## amorphous InGaZnO4 (cooled at 3 K/ps), O atom (bonded to 1 Ga and 2 Zn; to 1 In, 1 Ga and 2 Zn without the defect; 3.56 Å from the defect) at interstitial H (charge -1; as a hydroxyl; nearest metals In at 2.5 Å, In at 2.5 Å, In at 2.7 Å, Zn at 2.8 Å and Zn at 2.8 Å)
HSE06 on r2SCAN geometries results
remark: such values missed their lab check; a learned potential made the glass; it may ionize in a larger cell; metals trap two of the electrons, and in HSE06 such forms are almost never as stable as charge +1; includes a lasting rearrangement of the glass
¹⁷O quadrupolar coupling constant C_Q: -6.19 MHz

## amorphous In-Ga-Zn-O (In:Ga:Zn = 4:2:3), O atom (bonded to 2 In and 1 Zn; 1.76 Å from the defect) at interstitial H (charge -1; as a hydroxyl; nearest metals Zn at 2.5 Å, Zn at 2.5 Å, In at 2.6 Å, In at 2.9 Å and In at 3.0 Å)
LAK on r2SCAN geometries results
remark: such values missed their lab check; a learned potential made the glass; it may ionize in a larger cell; metals trap two of the electrons, and in HSE06 such forms are almost never as stable as charge +1
¹⁷O quadrupolar coupling constant C_Q: 3.00 MHz